Simulation summary

crystal & method & conduction band discontinuity ΔEc (positive if higher in Ga0.625In0.375P) [eV] & valence band discontinuity ΔEv (positive if higher in Al0.875Ga0.125As0.6875P0.3125) [eV] & theoretical Eg(Al0.875Ga0.125As0.6875P0.3125) [eV] & theoretical Eg(In0.375Ga0.625P) [eV] \\
\hline
Al0.875Ga0.125As0.6875P0.3125/Ga0.625In0.375P heterojunction on GaAs(110) & HSE06 + spin-orbit coupling & 0.100 & -0.146 & 1.982 & 1.935 \\